Computed values

splitting of the adsorbed amidinate complex Al(N(CH3)2)(Me-amd) into Al(Me-amd) and N(CH3)2 adsorbates on RuAl(110) terminated by aluminum and ruthenium, Me-amd: N,N'-dimethylacetamidinate; harmonic transition-state theory on RPBE//rev-vdW-DF2; log10 of the forward rate constant in s⁻¹ (200 °C) 4.8; log10 of the forward rate constant in s⁻¹ (300 °C) 6.3; log10 of the forward rate constant in s⁻¹ (400 °C) 7.3; log10 of the backward rate constant in s⁻¹ (300 °C, per site at unit coverages) 7.8
Rh(CH2CHCH)* → Rh* + CH2CHCH* on the Rh(100) surface; harmonic transition-state theory on rev-vdW-DF2 (remark: this method missed its lab check on barriers); log10 of the forward rate constant in s⁻¹ (200 °C) 10.4; log10 of the forward rate constant in s⁻¹ (300 °C) 10.8; log10 of the forward rate constant in s⁻¹ (400 °C) 11.2; log10 of the backward rate constant in s⁻¹ (300 °C, per site at unit coverages) 9.7
loss of a C atom from CCO* to the Ir(100) surface, leaving CO* + C*; harmonic transition-state theory on rev-vdW-DF2 (remark: this method missed its lab check on barriers); log10 of the forward rate constant in s⁻¹ (200 °C) 6.7; log10 of the forward rate constant in s⁻¹ (300 °C) 7.8; log10 of the forward rate constant in s⁻¹ (400 °C) 8.5; log10 of the backward rate constant in s⁻¹ (300 °C, per site at unit coverages) -1.0
the reaction AlClF2* → AlClF* + F* on Al-terminated D023-ZrAl3(110); harmonic transition-state theory on RPBE//rev-vdW-DF2; log10 of the forward rate constant in s⁻¹ (200 °C) 8.5; log10 of the forward rate constant in s⁻¹ (300 °C) 9.3; log10 of the forward rate constant in s⁻¹ (400 °C) 9.9; log10 of the backward rate constant in s⁻¹ (300 °C, per site at unit coverages) 10.9; log10 of the reaction probability per collision from the gas (300 °C) 0.0
the reaction Ru(C2H5)Cp(CO)2* → Ru(C2H5)(CO)2* + (Cp)* on Ru(10-15) precovered with 8.9 O per nm², 1.69 nm² cell; harmonic transition-state theory on r2SCAN+rVV10//rev-vdW-DF2 (remark: the same calculation in rev-vdW-DF2 missed its lab check on clean surfaces' barriers; the layer rearranges into a higher form than its reference, and a lower one may exist; the layer has a lower arrangement that the search missed; the search may have missed a lower arrangement of the layer; DFT didn't follow the whole path; may be too fast, as any rise to the separated fragments isn't counted); log10 of the forward rate constant in s⁻¹ (200 °C) -3.7; log10 of the forward rate constant in s⁻¹ (300 °C) -0.8; log10 of the forward rate constant in s⁻¹ (400 °C) 1.3
the reaction SiH3Cl* → SiH3* + Cl* on Si-terminated CoSi2(111) precovered with 3.4 acac per nm², 1.49 nm² cell, acac: acetylacetonate; harmonic transition-state theory on rev-vdW-DF2 (remark: this method missed its lab check on clean surfaces' barriers; the layer has a lower arrangement that the search missed; the surface itself rearranges; the layer rearranges into a higher form than its reference, and a lower one may exist; only an estimate, as no saddle converged); log10 of the forward rate constant in s⁻¹ (200 °C) 4.2; log10 of the forward rate constant in s⁻¹ (300 °C) 5.3; log10 of the forward rate constant in s⁻¹ (400 °C) 6.1; log10 of the reaction probability per collision from the gas (300 °C, if the layer doesn't block it) -7.9
the reaction Hf(CH3O)(MeCp)* → Hf(CH3O)* + (MeCp)* on Hf/N-terminated HfN(100); harmonic transition-state theory on RPBE//rev-vdW-DF2; log10 of the forward rate constant in s⁻¹ (200 °C) -11.0; log10 of the forward rate constant in s⁻¹ (300 °C) -6.9; log10 of the forward rate constant in s⁻¹ (400 °C) -4.0; log10 of the backward rate constant in s⁻¹ (300 °C, per site at unit coverages) 6.4
the reaction N2H4* → NH2NH* + H* on Mo(321) precovered with 3.0 (CH3)3CN per nm², 1.67 nm² cell; harmonic transition-state theory on rev-vdW-DF2 (remark: this method missed its lab check on clean surfaces' barriers; the layer has a lower arrangement that the search missed; the search may have missed a lower arrangement of the layer); log10 of the forward rate constant in s⁻¹ (200 °C) 9.5; log10 of the forward rate constant in s⁻¹ (300 °C) 10.2; log10 of the forward rate constant in s⁻¹ (400 °C) 10.7